Simulation summary

| compound | case | method | remark | result |
|---|---|---|---|---|
| Pt3/Ru(0001) | energetically best mounded or standing shape | r2SCAN+rVV10 | - | min. d(Pt–Pt), intracluster 2.48 Å; shortest bond length to surface Ru 2.50 Å; net atomic charge summed over the cluster, Bader method -0.76 e; m_s of the cluster (Hirshfeld, net) 0.0 μ_B; cluster adhesion energy referenced to the unrelaxed gas-phase cluster in its supported shape (positive means bound) 8.64 eV |
| Pt5 cluster adsorbed on clean MgO(100) | energetically best mounded or standing shape | r2SCAN+rVV10 | - | min. d(Pt–Pt), intracluster 2.48 Å; shortest bond length to surface O 2.06 Å; net atomic charge summed over the cluster, Bader method -0.79 e; m_s of the cluster (Hirshfeld, net) 0.1 μ_B; cluster adhesion energy referenced to the unrelaxed gas-phase cluster in its supported shape (positive means bound) 5.54 eV |
| a 6-atom Pt cluster on Si(111), with one CH3 on each top Si atom | lowest flat-lying form | r2SCAN+rVV10 | may include a change of the surface itself | min. d(Pt–Pt), intracluster 2.43 Å; shortest bond length to surface H 2.80 Å; net atomic charge summed over the cluster, Bader method -0.27 e; m_s of the cluster (Hirshfeld, net) 4.4 μ_B; cluster adhesion energy referenced to the unrelaxed gas-phase cluster in its supported shape (positive means bound) 1.18 eV |
| Pt3 cluster adsorbed on clean GaN(10-10) | energetically best mounded or standing shape | r2SCAN+rVV10 | - | min. d(Pt–Pt), intracluster 2.41 Å; shortest bond length to surface N 2.06 Å; net atomic charge summed over the cluster, Bader method -0.23 e; m_s of the cluster (Hirshfeld, net) 1.8 μ_B; cluster adhesion energy referenced to the unrelaxed gas-phase cluster in its supported shape (positive means bound) 6.85 eV |
| Pt_6 cluster adsorbed on bare tetragonal W2N(001) adopting the β-Mo2N structure | energetically preferred flat adsorption geometry | GGA-PBEsol | the surface is metastable, as it has a lower form | min. d(Pt–Pt), intracluster 2.56 Å; shortest bond length to surface W 2.52 Å; net atomic charge summed over the cluster, Bader method -3.15 e; m_s of the cluster (Hirshfeld, net) 0.0 μ_B; cluster adhesion energy referenced to the unrelaxed gas-phase cluster in its supported shape (positive means bound) 25.47 eV |
| a 5-atom Pt cluster on Pt(111) | lowest heaped or upright form | r2SCAN+rVV10 | the program warned about an electronic state | min. d(Pt–Pt), intracluster 2.50 Å; shortest bond length to surface Pt 2.57 Å; net atomic charge summed over the cluster, Bader method -0.09 e; m_s of the cluster (Hirshfeld, net) 0.0 μ_B; cluster adhesion energy referenced to the unrelaxed gas-phase cluster in its supported shape (positive means bound) 11.95 eV |
| Pt5/Mo(110) | energetically best mounded or standing shape | r2SCAN+rVV10 | - | min. d(Pt–Pt), intracluster 2.59 Å; shortest bond length to surface Mo 2.46 Å; net atomic charge summed over the cluster, Bader method -2.84 e; m_s of the cluster (Hirshfeld, net) 0.0 μ_B; cluster adhesion energy referenced to the unrelaxed gas-phase cluster in its supported shape (positive means bound) 18.04 eV |
| 2-atom Pt cluster on bare Ta-terminated θ-TaN(0001) | energetically preferred flat adsorption geometry | GGA-PBEsol | - | min. d(Pt–Pt), intracluster 2.95 Å; shortest bond length to surface Ta 2.55 Å; net atomic charge summed over the cluster, Bader method -1.73 e; m_s of the cluster (Hirshfeld, net) 0.0 μ_B; cluster adhesion energy referenced to the unrelaxed gas-phase cluster in its supported shape (positive means bound) 13.01 eV |
| Pt4/Al(111) | energetically preferred flat adsorption geometry | r2SCAN+rVV10 | - | min. d(Pt–Pt), intracluster 2.70 Å; shortest bond length to surface Al 2.34 Å; m_s of the cluster (Hirshfeld, net) 0.0 μ_B; cluster adhesion energy referenced to the unrelaxed gas-phase cluster in its supported shape (positive means bound) 18.49 eV |
| a 6-atom Pt cluster on bare TiN(111), ending in Ti | lowest flat-lying form | GGA-PBEsol | the slab's magnetism may be an artefact | min. d(Pt–Pt), intracluster 2.79 Å; shortest bond length to surface Ti 2.47 Å; net atomic charge summed over the cluster, Bader method -5.20 e; m_s of the cluster (Hirshfeld, net) 0.0 μ_B; cluster adhesion energy referenced to the unrelaxed gas-phase cluster in its supported shape (positive means bound) 27.09 eV |
| 6-atom platinum cluster on an unsupported MoS2 monolayer with one out of 16 upper-layer S atoms missing | energetically best mounded or standing shape | r2SCAN+rVV10 | - | min. d(Pt–Pt), intracluster 2.55 Å; shortest bond length to surface S 2.25 Å; net atomic charge summed over the cluster, Bader method -0.23 e; m_s of the cluster (Hirshfeld, net) 0.0 μ_B; cluster adhesion energy referenced to the unrelaxed gas-phase cluster in its supported shape (positive means bound) 9.08 eV |